Computed values

Q: What does r2SCAN+rVV10 give for the band of the O-H stretch of weakly hydrogen-bonded OH bonded to Si (the higher in wavenumber of 2 such; 2 modes per cell) at the reacting site before the step O-SiMe3* + HfCl4 → O-HfCl3* + SiMe3Cl (earlier: SiMe3(NMe2) binds at O-H and loses NMe2 as HNMe2) on α-cristobalite SiO2(101) with a single-silanol density of 4.9 nm⁻² (supercell cross-section 1.6 nm²) (remark: such values missed their lab check in r2SCAN+rVV10)?
A: The intensity-weighted ⟨ν̃_harm⟩ is 3751 cm^-1 and the harmonic wavenumber ν̃ of the deuterated analogue (D instead of H) is 2732 cm^-1.